DFT results

Crystal  Symmetry  Case  Theory  Remark  Result
GaIn3N2As2  Cm  neutral missing In atom (v_In) (next to 1 N), 48-atom supercell  PBEsol  -  computed occupied-unoccupied gap 0.000 eV
TiNa2TeO6  R-3  (11-20) facet, slab thickness = 8.1 Å  HISS  -  computed E_g^dir 4.435 eV
Rb2Li2SiO4  P-1  -  r2SCAN  doubtful: two programs disagree under PBEsol  hole conductivity effective mass (directional harmonic mean) 4.382 m0
A15 PtNb3  Pm-3n  -  PBEsol+U  -  DOS near E_F (about ±0.4 eV) 1.097 states/eV per atom
Al6GaPAs6  R3m  neutral native P interstitial (P_i), 42-atom supercell, referenced to the pure elements  PBEsol  -  ΔE_f 2.43 eV
Ti5As3  P6_3/mcm  neutral missing Ti atom (v_Ti) (5-fold site), 32-atom host supercell, Ti-rich regime  HSE06  doubtful: it includes the strain energy of another functional's geometry  ΔE_f 1.34 eV
Sr2Ca2SbBiO  I4mm  -  HSE06  -  computed band gap 1.41 eV
In8Se7S  P3m1  neutral S antisite on the Se site (S_Se) (site 7 of 7), 48-atom supercell, referenced to the pure elements  rVV10  -  ΔE_f -0.26 eV
In4AgMg5  P4/mmm  (110) facet, slab thickness = 6.9 Å  LDA  -  DOS near E_F (about ±0.2 eV) 0.584 states/eV per atom
Gd2Ge2O7  C2/m  (110) surface, 16.6 Å film  PBEsol  -  CBM depth below vacuum 3.25 eV
Ni4CuRhAl8  Cmmm  -  BEEF-vdW  -  DOS near E_F (about ±0.4 eV) 0.696 states/eV per atom
In2SbSe  C2/m  -  HSE06  -  computed band gap 0.00 eV